[r²SCAN] SiC (polytype 4H, P63mc) with 3.8×10²⁰ cm⁻³ of P impurities at 0.781% occupancy of the Si sublattice, neutral dopant in a periodic supercell, quasi-cubic site with 4 C neighbors, undoped r2SCAN lattice parameters, 3m site symmetry, without SOC (remark: not checked against measurements; another form is close in energy, and other methods may prefer it): Fermi level above the conduction band edge (undoped host with as many electrons in rigid bands) = 0.212 eV, density of states at the Fermi level (undoped host with as many electrons in rigid bands) = 4e+21 per eV per cm³